Simulation summary

HSE06 on r2SCAN geometries predicts that an In atom (bonded to 5 O; 3.84 Å from the defect) at an O vacancy holding one H (charge +1; as H on metal; the missing O was bonded to 4 In; nearest metals In at 2.0 Å, In at 2.1 Å, In at 2.4 Å, In at 2.4 Å and In at 3.7 Å) in amorphous In2O3 (remark: such values missed their lab check, which had only other elements; a learned potential made the glass) has a ¹¹⁵In quadrupole coupling C_Q (eQV_zz/h) of 193 MHz.
r²SCAN predicts that an In atom (bonded to 6 O; to 5 O without the defect; 2.68 Å from the defect) at interstitial H (charge +1; as a hydroxyl; nearest metals In at 2.6 Å, In at 2.6 Å, In at 2.7 Å, Ga at 2.8 Å and Ga at 2.8 Å) in low-density a-InGaZnO4 (ρ = 5.53 g/cm³) (remark: such values missed their lab check, which had only other elements; a learned potential made the glass; includes a lasting rearrangement of the glass) has a ¹¹⁵In quadrupole coupling C_Q (eQV_zz/h) of -237 MHz and an EFG tensor asymmetry of 0.45.
HSE06 on r2SCAN geometries gives an In atom (bonded to 6 O at 2.09 to 2.57 Å) in amorphous In-Ga-Zn oxide (In:Ga:Zn = 3:1:1) (defect-free, quenched sample 3) (remark: such values missed their lab check, which had only other elements; a learned potential made the glass) a ¹¹⁵In quadrupole coupling C_Q (eQV_zz/h) of 103 MHz.
HSE06 on r2SCAN geometries predicts that an In atom (bonded to 6 O; 3.91 Å from the defect) at an O vacancy (charge 0; the missing O was bonded to 1 In, 1 Ga and 1 Zn; nearest metals Ga at 1.4 Å, In at 1.8 Å, Zn at 2.0 Å, In at 3.6 Å and In at 3.8 Å) in amorphous mixed oxide of indium, gallium and zinc in the atomic proportions 2:1:1 (remark: such values missed their lab check, which had only other elements; a learned potential made the glass) has a ¹¹⁵In quadrupole coupling C_Q (eQV_zz/h) of -113 MHz.
r²SCAN gives an In atom (neighbours O at 2.06, 2.08, 2.12, 2.54 and 2.54 Å; H at 1.74 Å; nearest metal Zn at 3.03 Å; 1.74 Å from the defect) at interstitial H (charge -1; as H on metal; nearest metals In at 1.7 Å, In at 2.0 Å, Ga at 2.6 Å, Ga at 2.7 Å and Ga at 3.5 Å) in amorphous In-Ga-Zn oxide (In:Ga:Zn = 3:2:1) (remark: such values missed their lab check, which had only other elements; a learned potential made the glass; usually not the lowest form at this charge) a ¹¹⁵In quadrupole coupling C_Q (eQV_zz/h) of -264 MHz and an EFG tensor asymmetry of 0.78.
r²SCAN predicts that an In atom (bonded to 5 O at 2.08 to 2.31 Å) in amorphous oxide of In and Ga in the atomic ratio 3:1 (pristine structure from quench run 3) (remark: such values missed their lab check, which had only other elements; a learned potential made the glass) has a ¹¹⁵In quadrupole coupling C_Q (eQV_zz/h) of -307 MHz and an EFG tensor asymmetry of 0.24.
HSE06 on r2SCAN geometries predicts that an In atom (bonded to 6 O; 2.46 Å from the defect) at an O vacancy holding one H (charge -1; as H on metal; the missing O was bonded to 2 In and 2 Zn; nearest metals Zn at 1.8 Å, Zn at 1.9 Å, In at 2.1 Å, In at 2.5 Å and Zn at 3.6 Å) in amorphous mixed oxide of indium, gallium and zinc in the atomic proportions 4:2:3 (remark: such values missed their lab check, which had only other elements; a learned potential made the glass; it may ionize in a larger cell; metals trap two of the electrons, and in HSE06 such forms are almost never as stable as charge +1) has a ¹¹⁵In quadrupole coupling C_Q (eQV_zz/h) of -300 MHz.
LAK on r2SCAN geometries predicts that an In atom (bonded to 5 O at 2.03 to 2.24 Å) in amorphous oxide of In and Zn in the atomic ratio 1:3 (pristine structure from quench run 3) (remark: such values missed their lab check, which had only other elements; a learned potential made the glass) has a ¹¹⁵In quadrupole coupling C_Q (eQV_zz/h) of 113 MHz.
r²SCAN gives an In atom (bonded to 6 O; 3.84 Å from the defect) at interstitial H (charge -1; as H on metal; nearest metals In at 1.8 Å, Zn at 1.9 Å, In at 2.7 Å, Zn at 2.8 Å and Zn at 3.6 Å) in amorphous In-Ga-Zn oxide (In:Ga:Zn = 5:1:3) (remark: such values missed their lab check, which had only other elements; a learned potential made the glass; usually not the lowest form at this charge) a ¹¹⁵In quadrupole coupling C_Q (eQV_zz/h) of 247 MHz and an EFG tensor asymmetry of 0.79.
LAK on r2SCAN geometries predicts that an In atom (bonded to 6 O; 3.72 Å from the defect) at interstitial H (charge -1; as H on metal; nearest metals Ga at 1.8 Å, In at 1.9 Å, Ga at 2.8 Å, In at 3.1 Å and In at 3.3 Å) in amorphous In-Ga-Zn oxide (In:Ga:Zn = 2:2:1) (remark: such values missed their lab check, which had only other elements; a learned potential made the glass; usually not the lowest form at this charge) has a ¹¹⁵In quadrupole coupling C_Q (eQV_zz/h) of -182 MHz.
r²SCAN gives an In atom (bonded to 6 O; 2.73 Å from the defect) at interstitial H (charge +1; as a hydroxyl; nearest metals Zn at 2.4 Å, Zn at 2.5 Å, In at 2.6 Å, In at 2.7 Å and In at 2.9 Å) in amorphous oxide of In and Zn in the atomic ratio 2:1 (remark: such values missed their lab check, which had only other elements; a learned potential made the glass) a ¹¹⁵In quadrupole coupling C_Q (eQV_zz/h) of -137 MHz and an EFG tensor asymmetry of 0.36.
r2SCAN with semicore states gives an In atom (bonded to 5 O at 2.05 to 2.20 Å) in amorphous mixed oxide of indium, gallium and zinc in the atomic proportions 10:1:1 (pristine structure from quench run 2) (remark: such values missed their lab check, which had only other elements; a learned potential made the glass; the sign means little, as η is near 1) a ¹¹⁵In quadrupole coupling C_Q (eQV_zz/h) of 239 MHz.